Calculated properties

We ran r2SCAN on r2SCAN+rVV10 geometries on a surface Al atom (bonded to 3 N, and to C of the adsorbate; 1.6 Å below the adsorbate-free surface's top heavy atom) beside reacted ZnEt2 (split into C2H5Zn (on F) and C2H5 (on Al)) on (0001)-oriented AlN with three-quarters of a monolayer of fluorine atoms, referenced to the topmost aluminum layer (1.00 nm⁻² coverage) (remark: the slab has an unscreened polarization field; other products may be lower) and found that its Bader effective charge of aluminum in the ground state is 2.35 e and its Bader charge on core-ionised Al, counting the hole's positive charge is 2.50 e.

We ran r2SCAN on r2SCAN+rVV10 geometries on a surface Al atom (bonded to 6 Al, and to Cl of the adsorbate; 0.3 Å above the adsorbate-free surface's top heavy atom) beside the adsorbed product of the step SiH2Cl* → SiH2* + Cl* (earlier: SiH2Cl2 dissociates at its bond to Cl) on bare Al(111) (coverage 0.91 per nm²) (remark: the product may have lower forms) and found that its Bader effective charge of aluminum in the ground state is 0.79 e and its Bader charge on core-ionised Al, counting the hole's positive charge is -0.48 e.

We ran r2SCAN on the Ti_Si–Al_Si pair in beta-trisilicon tetranitride (P6₃/m) (charge -1, atom: Al with 4 N at 1.82 to 1.83 Å, part of the defect) and found that its ground-state partial charge on aluminum from Bader analysis is 2.42 e.

We ran r2SCAN on r2SCAN+rVV10 geometries on an Al atom (bonded to 2 C and Cl, and to As of the surface) of intact adsorbed AlMe2Cl on clean (110) surface of GaAs (0.74 nm⁻² coverage) and found that its Bader effective charge of aluminum in the ground state is 2.24 e, its Bader charge on core-ionised Al, counting the hole's positive charge is 2.04 e and its increase in the adsorbate's Bader electron population with the core hole (an overestimate of the charge transfer) is 0.59.

We ran r2SCAN on C on O's site next to Hf on Al's site in alpha-Al2O3 (R-3c) (charge -1) and found that its average partial charge from Bader analysis of 2 aluminum atoms 2.2 Å away from the defect center is 2.46 e, its atoms-in-molecules (AIM) charge of one oxygen atom 2.2 Å from the defect's center is -1.60 e, its average partial charge from Bader analysis of 3 oxygen atoms 2.3 Å away from the defect center is -1.58 e, its atoms-in-molecules (AIM) charge of one aluminum atom 2.6 Å from the defect's center is 2.46 e, its atoms-in-molecules (AIM) charge of one oxygen atom 2.8 Å from the defect's center is -1.68 e and its q_Bader(O) for one atom 3.1 Å from the defect center (lower of 2 distinct values at this distance) is -1.68 e.

We ran r2SCAN on an Al atom (bonded to 1 O at 1.86 Å and 7 Ti at 2.79 to 3.07 Å; bonded to the added O; in the electrode's outer plane) at interstitial O (1.9 Å into the monoclinic HfO2(001) from the electrode's outer plane) in a stack of Ti₃AlC(001)/monoclinic HfO₂(001)/Ti₃AlC(001) (remark: one small model of the interface; the stack's own moments are left out) and found that its Bader atomic charge QB(Al) in the electronic ground state is -0.20 e.

When the Cᵢ–Al_Si pair in 4H-carborundum (P6₃mc) (4H polytype, charge +3, on the Si site with 4 C at 1.88 to 1.89 Å, atom: Al with 5 C at 1.87 to 2.13 Å and 2 Si at 2.49 Å, part of the defect) is calculated with r2SCAN, the ground-state partial charge on aluminum from Bader analysis is 2.32 e.

When Al_As in aluminium arsenide (AlAs) (in the q = +4 charge state) is calculated with r2SCAN, the atoms-in-molecules (AIM) charge of one aluminum atom 1.0 Å from the defect's center is 0.90 e, the average partial charge from Bader analysis of 3 aluminum atoms 2.6 Å away from the defect center is 1.80 e, the average partial charge from Bader analysis of 3 arsenic atoms 3.3 Å away from the defect center is -2.08 e, the q_Bader(Al) for one atom 4.0 Å from the defect center (lower of 2 distinct values at this distance) is 1.90 e, the mean Bader charge on the 3 Al atoms in the higher-valued of 2 groups at 4.0 Å from the defect centre is 1.98 e and the average partial charge from Bader analysis of 5 arsenic atoms 4.2 Å away from the defect center is -1.96 e.